Relaxed structures from a DFT study of Ar on Mo's site at the ⟨100⟩ edge dislocation in Mo (Im-3m)

They can include metastable forms and reference structures, such as a clean host or a free molecule. Learned potentials proposed many of the starting structures, and made any amorphous part.

The defect in the dipole's cell (ArMo587), relaxed in PBEsol with the first 374 atoms held:
588
Lattice="33.1361 0 0 0.0801 30.9729 2.2131 0 0 8.8525" pbc="T T T"
Mo 2.434 0.115 2.214
Mo 5.752 0.269 2.214
Mo 12.323 0.321 2.215
Mo 9.05 0.395 2.215
Mo 0.67 2.172 2.214
Mo 3.99 2.324 2.214
Mo 14.122 2.3 2.215
Mo 7.349 2.524 2.214
Mo 10.694 2.629 2.215
Mo 19.206 4.133 2.215
Mo 28.83 4.128 2.214
Mo 15.973 4.303 2.215
Mo 32.056 4.253 2.214
Mo 2.166 4.386 2.214
Mo 5.458 4.538 2.214
Mo 12.685 4.525 2.216
Mo 8.857 4.796 2.215
Mo 24.039 6.228 2.215
Mo 20.884 6.273 2.215
Mo 27.196 6.273 2.215
Mo 17.724 6.394 2.215
Mo 30.359 6.372 2.214
Mo 0.39 6.494 2.215
Mo 3.573 6.622 2.215
Mo 11.289 6.626 2.218
Mo 14.548 6.554 2.215
Mo 6.757 6.777 2.215
Mo 19.416 8.543 2.215
Mo 22.511 8.459 2.215
Mo 25.614 8.457 2.215
Mo 28.721 8.528 2.214
Mo 31.82 8.642 2.214
Mo 16.344 8.687 2.215
Mo 1.76 8.773 2.214
Mo 13.34 8.846 2.216
Mo 4.787 8.926 2.214
Mo 7.712 9.121 2.216
Mo 10.466 9.086 2.216
Mo 21.018 10.728 2.215
Mo 24.078 10.677 2.214
Mo 27.144 10.715 2.214
Mo 30.202 10.817 2.214
Mo 17.98 10.856 2.215
Mo 0.104 10.951 2.214
Mo 14.979 11.032 2.215
Mo 3.113 11.105 2.214
Mo 12.019 11.245 2.215
Mo 6.087 11.284 2.215
Mo 9.059 11.44 2.216
Mo 22.566 12.93 2.214
Mo 25.606 12.921 2.214
Mo 19.54 13.039 2.215
Mo 28.644 13.005 2.214
Mo 31.664 13.139 2.214
Mo 16.539 13.212 2.215
Mo 1.531 13.295 2.214
Mo 13.554 13.409 2.215
Mo 4.524 13.46 2.214
Mo 7.526 13.598 2.215
Mo 10.556 13.59 2.215
Mo 30.127 15.33 2.214
Mo 33.128 15.487 2.214
Mo 2.993 15.645 2.214
Mo 15.066 15.583 2.214
Mo 6.005 15.781 2.215
Mo 9.036 15.83 2.215
Mo 12.066 15.757 2.214
Mo 1.456 17.835 2.215
Mo 13.58 17.935 2.214
Mo 4.477 17.969 2.215
Mo 10.555 18.044 2.214
Mo 7.514 18.054 2.215
Mo 2.918 20.157 2.215
Mo 12.102 20.246 2.214
Mo 5.977 20.26 2.215
Mo 9.043 20.297 2.214
Mo 4.4 22.446 2.214
Mo 7.506 22.517 2.214
Mo 10.61 22.515 2.213
Mo 2.761 24.602 2.214
Mo 5.925 24.702 2.214
Mo 9.081 24.747 2.214
Mo 12.236 24.702 2.214
Mo 4.29 26.847 2.214
Mo 7.504 26.938 2.214
Mo 10.705 26.945 2.214
Mo 2.599 28.945 2.214
Mo 5.874 29.08 2.214
Mo 12.366 29.101 2.214
Mo 9.124 29.161 2.214
Mo 0.778 0.038 4.427
Mo 4.091 0.192 4.427
Mo 13.983 0.196 4.428
Mo 7.407 0.346 4.428
Mo 10.68 0.395 4.428
Mo 32.161 2.1 4.427
Mo 2.322 2.247 4.427
Mo 15.801 2.174 4.428
Mo 5.661 2.414 4.427
Mo 12.339 2.514 4.428
Mo 9 2.595 4.428
Mo 20.811 4.069 4.428
Mo 27.222 4.077 4.428
Mo 17.583 4.215 4.428
Mo 30.44 4.188 4.428
Mo 0.538 4.319 4.428
Mo 14.342 4.405 4.428
Mo 3.791 4.456 4.427
Mo 7.144 4.661 4.428
Mo 10.455 4.899 4.429
Mo 22.459 6.238 4.428
Mo 25.615 6.241 4.428
Mo 19.301 6.326 4.428
Mo 28.774 6.317 4.427
Mo 31.938 6.432 4.428
Mo 16.128 6.475 4.428
Mo 1.97 6.557 4.427
Mo 12.932 6.615 4.43
Mo 5.148 6.69 4.428
Mo 8.415 6.878 4.427
Mo 24.06 8.447 4.428
Mo 20.96 8.493 4.428
Mo 27.167 8.486 4.428
Mo 17.872 8.609 4.428
Mo 30.271 8.582 4.427
Mo 0.225 8.705 4.427
Mo 3.281 8.844 4.428
Mo 14.824 8.769 4.429
Mo 11.86 8.926 4.429
Mo 6.259 9.002 4.428
Mo 9.098 9.301 4.43
Mo 22.546 10.692 4.428
Mo 25.611 10.685 4.427
Mo 19.496 10.786 4.428
Mo 28.675 10.76 4.427
Mo 16.474 10.94 4.428
Mo 31.725 10.88 4.427
Mo 1.613 11.026 4.427
Mo 13.495 11.123 4.428
Mo 4.602 11.191 4.428
Mo 7.555 11.398 4.428
Mo 10.557 11.389 4.429
Mo 24.086 12.912 4.427
Mo 21.05 12.973 4.428
Mo 27.127 12.953 4.427
Mo 18.036 13.118 4.428
Mo 30.156 13.068 4.427
Mo 0.031 13.216 4.427
Mo 15.046 13.31 4.428
Mo 3.028 13.378 4.427
Mo 6.022 13.54 4.428
Mo 12.062 13.508 4.428
Mo 9.043 13.622 4.428
Mo 31.628 15.407 4.428
Mo 16.56 15.487 4.427
Mo 1.492 15.567 4.427
Mo 4.498 15.715 4.428
Mo 13.567 15.676 4.427
Mo 7.518 15.821 4.428
Mo 10.553 15.811 4.428
Mo 33.089 17.759 4.428
Mo 2.965 17.906 4.428
Mo 15.084 17.856 4.427
Mo 5.994 18.022 4.428
Mo 12.071 18.002 4.427
Mo 9.035 18.062 4.428
Mo 1.396 20.094 4.428
Mo 4.446 20.214 4.428
Mo 13.624 20.189 4.427
Mo 7.51 20.289 4.427
Mo 10.575 20.283 4.427
Mo 2.85 22.392 4.428
Mo 5.954 22.488 4.427
Mo 9.06 22.527 4.427
Mo 12.161 22.481 4.427
Mo 4.346 24.657 4.427
Mo 7.506 24.734 4.427
Mo 10.661 24.736 4.427
Mo 2.68 26.786 4.427
Mo 5.898 26.898 4.427
Mo 12.31 26.905 4.427
Mo 9.107 26.956 4.427
Mo 0.96 28.874 4.427
Mo 4.24 29.016 4.427
Mo 14.005 29.014 4.428
Mo 7.503 29.132 4.427
Mo 10.745 29.151 4.428
Mo 2.434 0.115 6.641
Mo 5.753 0.269 6.64
Mo 12.323 0.321 6.641
Mo 9.05 0.395 6.641
Mo 0.67 2.172 6.641
Mo 3.99 2.324 6.64
Mo 14.122 2.3 6.641
Mo 7.349 2.524 6.641
Mo 10.694 2.629 6.641
Mo 19.206 4.133 6.641
Mo 28.83 4.128 6.641
Mo 15.973 4.303 6.641
Mo 32.056 4.253 6.641
Mo 2.166 4.386 6.641
Mo 5.458 4.538 6.64
Mo 12.685 4.525 6.642
Mo 8.857 4.797 6.641
Mo 24.039 6.228 6.641
Mo 20.884 6.273 6.641
Mo 27.196 6.273 6.641
Mo 17.724 6.394 6.641
Mo 30.359 6.372 6.64
Mo 0.39 6.494 6.641
Mo 3.573 6.622 6.641
Mo 11.289 6.626 6.643
Mo 14.548 6.554 6.642
Mo 6.757 6.777 6.641
Mo 19.416 8.543 6.641
Mo 22.511 8.459 6.641
Mo 25.614 8.457 6.641
Mo 28.721 8.528 6.641
Mo 31.82 8.642 6.64
Mo 16.344 8.687 6.642
Mo 1.76 8.773 6.64
Mo 13.34 8.846 6.643
Mo 4.787 8.926 6.641
Mo 7.712 9.121 6.642
Mo 10.466 9.086 6.643
Mo 21.018 10.728 6.641
Mo 24.078 10.677 6.641
Mo 27.144 10.715 6.64
Mo 30.202 10.817 6.64
Mo 17.98 10.856 6.641
Mo 0.104 10.951 6.64
Mo 14.979 11.032 6.641
Mo 3.113 11.105 6.64
Mo 12.019 11.245 6.641
Mo 6.087 11.284 6.641
Mo 9.059 11.44 6.642
Mo 22.566 12.93 6.641
Mo 25.606 12.921 6.64
Mo 19.54 13.039 6.641
Mo 28.644 13.005 6.64
Mo 31.664 13.139 6.64
Mo 16.539 13.212 6.641
Mo 1.531 13.295 6.64
Mo 13.554 13.409 6.641
Mo 4.524 13.46 6.64
Mo 7.526 13.598 6.641
Mo 10.556 13.59 6.641
Mo 30.127 15.33 6.64
Mo 33.128 15.487 6.64
Mo 2.993 15.645 6.641
Mo 15.066 15.583 6.64
Mo 6.005 15.781 6.641
Mo 9.036 15.83 6.641
Mo 12.066 15.757 6.641
Mo 1.456 17.835 6.641
Mo 13.58 17.935 6.64
Mo 4.477 17.969 6.641
Mo 10.555 18.044 6.64
Mo 7.514 18.054 6.641
Mo 2.918 20.157 6.641
Mo 12.102 20.246 6.64
Mo 5.977 20.26 6.641
Mo 9.043 20.297 6.64
Mo 4.4 22.446 6.641
Mo 7.506 22.517 6.64
Mo 10.61 22.515 6.64
Mo 2.761 24.602 6.641
Mo 5.925 24.702 6.64
Mo 9.081 24.747 6.64
Mo 12.236 24.702 6.64
Mo 4.29 26.847 6.64
Mo 7.504 26.938 6.64
Mo 10.705 26.945 6.64
Mo 2.599 28.945 6.64
Mo 5.874 29.08 6.64
Mo 12.366 29.101 6.641
Mo 9.124 29.161 6.64
Mo 0.778 0.038 8.854
Mo 4.091 0.192 8.854
Mo 13.983 0.196 8.854
Mo 7.407 0.346 8.854
Mo 10.68 0.395 8.855
Mo 32.161 2.1 8.854
Mo 2.322 2.247 8.854
Mo 15.801 2.174 8.855
Mo 5.661 2.414 8.854
Mo 12.339 2.514 8.855
Mo 9 2.595 8.855
Mo 20.811 4.069 8.854
Mo 27.222 4.077 8.854
Mo 17.583 4.215 8.854
Mo 30.44 4.188 8.854
Mo 0.538 4.319 8.854
Mo 14.341 4.405 8.855
Mo 3.791 4.456 8.854
Mo 7.144 4.661 8.855
Mo 10.456 4.897 8.856
Mo 22.459 6.238 8.855
Mo 25.615 6.241 8.855
Mo 19.301 6.326 8.855
Mo 28.774 6.317 8.854
Mo 31.938 6.432 8.855
Mo 16.128 6.475 8.855
Mo 1.97 6.557 8.854
Mo 12.932 6.615 8.857
Mo 5.148 6.69 8.855
Mo 8.415 6.878 8.854
Mo 24.06 8.447 8.855
Mo 20.96 8.493 8.855
Mo 27.167 8.486 8.854
Mo 17.872 8.609 8.855
Mo 30.271 8.582 8.854
Mo 0.225 8.705 8.854
Mo 3.281 8.844 8.854
Mo 14.824 8.769 8.856
Mo 11.86 8.926 8.856
Mo 6.259 9.002 8.855
Mo 9.098 9.301 8.856
Mo 22.546 10.692 8.854
Mo 25.611 10.685 8.854
Mo 19.496 10.786 8.855
Mo 28.675 10.76 8.854
Mo 16.474 10.94 8.855
Mo 31.725 10.88 8.854
Mo 1.613 11.026 8.854
Mo 13.495 11.123 8.855
Mo 4.602 11.192 8.854
Mo 7.555 11.398 8.854
Mo 10.557 11.389 8.855
Mo 24.086 12.912 8.854
Mo 21.05 12.973 8.854
Mo 27.127 12.953 8.854
Mo 18.036 13.118 8.855
Mo 30.156 13.068 8.854
Mo 0.031 13.216 8.854
Mo 15.046 13.31 8.855
Mo 3.028 13.378 8.854
Mo 6.022 13.54 8.855
Mo 12.062 13.508 8.855
Mo 9.043 13.622 8.855
Mo 31.628 15.407 8.854
Mo 16.56 15.487 8.854
Mo 1.492 15.567 8.854
Mo 4.498 15.715 8.855
Mo 13.567 15.676 8.854
Mo 7.518 15.821 8.855
Mo 10.553 15.811 8.854
Mo 33.089 17.759 8.855
Mo 2.965 17.906 8.854
Mo 15.084 17.856 8.854
Mo 5.994 18.022 8.855
Mo 12.071 18.002 8.854
Mo 9.035 18.062 8.854
Mo 1.396 20.094 8.855
Mo 4.446 20.214 8.854
Mo 13.624 20.189 8.854
Mo 7.51 20.289 8.854
Mo 10.575 20.283 8.854
Mo 2.85 22.392 8.854
Mo 5.954 22.488 8.854
Mo 9.06 22.527 8.854
Mo 12.161 22.481 8.854
Mo 4.346 24.657 8.854
Mo 7.506 24.734 8.854
Mo 10.661 24.736 8.853
Mo 2.68 26.786 8.854
Mo 5.898 26.898 8.854
Mo 12.31 26.905 8.854
Mo 9.107 26.956 8.854
Mo 0.96 28.874 8.854
Mo 4.24 29.016 8.854
Mo 14.005 29.014 8.854
Mo 7.503 29.132 8.854
Mo 10.745 29.151 8.854
Mo 15.671 0.067 2.215
Mo 23.998 1.817 2.214
Mo 20.754 1.884 2.214
Mo 27.248 1.891 2.215
Mo 30.52 2.028 2.214
Mo 17.467 2.067 2.215
Mo 22.417 4.032 2.215
Mo 25.619 4.036 2.215
Mo 24.085 15.146 2.213
Mo 21.058 15.217 2.215
Mo 27.114 15.194 2.214
Mo 18.056 15.388 2.213
Mo 22.567 17.39 2.21
Mo 25.594 17.379 2.212
Mo 28.598 17.511 2.213
Mo 19.567 17.558 2.214
Mo 31.591 17.676 2.215
Mo 16.58 17.759 2.214
Mo 24.068 19.549 2.211
Mo 21.1 19.716 2.207
Mo 27.043 19.682 2.214
Mo 18.137 19.931 2.213
Mo 30.015 19.86 2.214
Mo 33.02 20.02 2.215
Mo 15.137 20.115 2.213
Mo 25.451 21.837 2.24
Mo 22.646 21.858 2.216
Mo 28.363 22.042 2.215
Mo 19.767 22.11 2.211
Mo 31.376 22.196 2.215
Mo 1.307 22.331 2.216
Mo 16.765 22.28 2.212
Mo 13.701 22.43 2.214
Mo 29.594 24.346 2.207
Mo 18.541 24.412 2.209
Mo 32.746 24.479 2.217
Mo 15.387 24.579 2.215
Mo 24.285 26.239 2.245
Mo 20.417 26.443 2.239
Mo 27.694 26.418 2.217
Mo 30.971 26.589 2.215
Mo 1.069 26.722 2.215
Mo 17.144 26.672 2.214
Mo 13.914 26.842 2.214
Mo 22.425 28.381 2.248
Mo 25.756 28.439 2.213
Mo 29.135 28.646 2.215
Mo 18.997 28.682 2.216
Mo 32.452 28.804 2.214
Mo 15.649 28.912 2.215
Mo 24.073 30.587 2.21
Mo 20.792 30.672 2.219
Mo 27.368 30.695 2.208
Mo 17.438 30.917 2.215
Mo 30.687 30.859 2.215
Mo 26.452 24.182 2.255
Mo 21.743 24.3 2.359
Mo 22.378 1.833 4.429
Mo 25.62 1.84 4.429
Mo 19.114 1.969 4.423
Mo 28.879 1.957 4.426
Mo 24.016 4.019 4.428
Mo 22.569 15.165 4.427
Mo 25.602 15.155 4.427
Mo 19.555 15.295 4.428
Mo 28.622 15.257 4.427
Mo 24.08 17.355 4.427
Mo 27.1 17.433 4.427
Mo 21.061 17.463 4.427
Mo 30.095 17.59 4.428
Mo 18.075 17.656 4.427
Mo 22.57 19.58 4.427
Mo 25.565 19.577 4.427
Mo 19.619 19.829 4.427
Mo 28.528 19.771 4.427
Mo 31.514 19.944 4.428
Mo 16.642 20.028 4.427
Mo 24.012 21.698 4.426
Mo 26.875 21.941 4.427
Mo 21.234 21.987 4.426
Mo 29.852 22.122 4.428
Mo 18.276 22.19 4.426
Mo 32.902 22.266 4.428
Mo 15.239 22.361 4.427
Mo 24.701 24.106 4.429
Mo 20.159 24.33 4.426
Mo 27.958 24.27 4.427
Mo 31.148 24.414 4.428
Mo 1.182 24.542 4.427
Mo 16.974 24.492 4.427
Mo 13.814 24.648 4.427
Mo 22.643 26.078 4.428
Mo 25.96 26.323 4.427
Mo 29.327 26.51 4.428
Mo 18.765 26.57 4.427
Mo 32.587 26.656 4.428
Mo 15.527 26.76 4.427
Mo 24.103 28.405 4.427
Mo 20.769 28.48 4.428
Mo 27.457 28.553 4.428
Mo 30.8 28.727 4.428
Mo 17.306 28.807 4.427
Mo 22.435 30.608 4.427
Mo 25.718 30.626 4.428
Mo 19.128 30.789 4.427
Mo 29.029 30.778 4.428
Mo 32.342 30.936 4.427
Mo 21.748 24.304 6.489
Mo 15.669 0.063 6.641
Mo 24.001 1.819 6.641
Mo 20.754 1.882 6.641
Mo 27.247 1.893 6.641
Mo 30.517 2.025 6.641
Mo 17.47 2.064 6.641
Mo 22.417 4.033 6.641
Mo 25.618 4.036 6.641
Mo 24.085 15.146 6.641
Mo 21.058 15.218 6.639
Mo 27.114 15.194 6.639
Mo 18.056 15.388 6.642
Mo 22.568 17.39 6.644
Mo 25.594 17.379 6.642
Mo 28.598 17.511 6.642
Mo 19.567 17.558 6.64
Mo 31.591 17.676 6.641
Mo 16.58 17.759 6.64
Mo 24.068 19.549 6.642
Mo 21.1 19.716 6.648
Mo 27.043 19.681 6.639
Mo 18.137 19.931 6.641
Mo 30.015 19.86 6.641
Mo 33.021 20.02 6.641
Mo 15.137 20.115 6.641
Mo 25.452 21.836 6.613
Mo 22.647 21.858 6.636
Mo 28.363 22.042 6.639
Mo 19.767 22.11 6.641
Mo 31.376 22.196 6.641
Mo 1.306 22.331 6.64
Mo 16.765 22.28 6.642
Mo 13.701 22.43 6.64
Mo 26.453 24.182 6.601
Mo 29.593 24.345 6.648
Mo 18.542 24.412 6.644
Mo 32.746 24.48 6.638
Mo 15.387 24.579 6.638
Mo 24.287 26.24 6.611
Mo 20.414 26.443 6.614
Mo 27.694 26.417 6.638
Mo 30.971 26.588 6.64
Mo 1.069 26.722 6.64
Mo 17.143 26.672 6.64
Mo 13.914 26.842 6.641
Mo 22.427 28.381 6.606
Mo 25.757 28.439 6.642
Mo 29.135 28.646 6.64
Mo 18.995 28.683 6.637
Mo 32.452 28.804 6.641
Mo 15.649 28.912 6.64
Mo 24.072 30.587 6.645
Mo 20.792 30.672 6.636
Mo 27.368 30.695 6.647
Mo 17.438 30.917 6.64
Mo 30.686 30.859 6.64
Mo 22.378 1.833 8.852
Mo 25.62 1.84 8.852
Mo 19.114 1.969 8.858
Mo 28.879 1.956 8.856
Mo 24.016 4.02 8.854
Mo 22.569 15.166 8.854
Mo 25.602 15.155 8.853
Mo 19.555 15.298 8.854
Mo 28.622 15.258 8.853
Mo 24.079 17.364 8.853
Mo 27.099 17.435 8.853
Mo 21.062 17.463 8.853
Mo 30.094 17.593 8.854
Mo 18.073 17.66 8.853
Mo 22.586 19.618 8.853
Mo 25.56 19.599 8.853
Mo 19.628 19.84 8.853
Mo 28.521 19.782 8.853
Mo 31.512 19.944 8.854
Mo 16.645 20.029 8.853
Mo 24.071 21.742 8.852
Mo 21.259 22.024 8.852
Mo 26.883 21.969 8.853
Mo 29.862 22.115 8.854
Mo 18.283 22.195 8.853
Mo 32.906 22.266 8.855
Mo 15.241 22.363 8.853
Mo 20.144 24.319 8.852
Ar 24.029 24.288 8.853
Mo 28.017 24.263 8.854
Mo 31.164 24.412 8.854
Mo 1.184 24.542 8.854
Mo 16.98 24.498 8.853
Mo 13.817 24.648 8.853
Mo 22.048 26.323 8.851
Mo 26.11 26.316 8.854
Mo 29.352 26.512 8.854
Mo 18.782 26.566 8.853
Mo 32.589 26.656 8.854
Mo 15.534 26.761 8.853
Mo 24.042 28.346 8.855
Mo 20.714 28.523 8.853
Mo 27.445 28.533 8.854
Mo 30.795 28.731 8.854
Mo 17.319 28.805 8.853
Mo 22.438 30.594 8.853
Mo 25.707 30.613 8.854
Mo 19.113 30.803 8.854
Mo 29.032 30.784 8.854
Mo 32.344 30.936 8.854
